DFT results

ZrNb2MoS8 [Pmm2] by rVV10 => spin polarization near the Fermi level 12.39 %, G_Hill 22.13 GPa, Hill-averaged Young's modulus 57.84 GPa, maximum zone-centre vibrational frequency of the computational cell 371.1 1/cm, largest on-site spin moment 0.409 Bohr magnetons, Poisson's ratio (Hill) 0.307
Ca2BiTaO6 [R-3] by HSE06 => theoretical maximum bandgap in the neighbourhood of the Fermi energy 3.454 eV, theoretical E_gap (HOMO-LUMO) 3.454 eV
Ta3W3Mo2 [Immm], (100)-oriented surface, 8.0-Å-thick slab by PET-OMat-S (machine-learned potential) => E_surf 3.5 J m-2
SnGe5SSe5 [Pm], Ge_Se[0] (site 3 of 5), 24-site supercell, all Δμ = 0 relative to the elemental phases by PET-OMat-S (machine-learned potential) => defect formation enthalpy ΔH_f 1.6 eV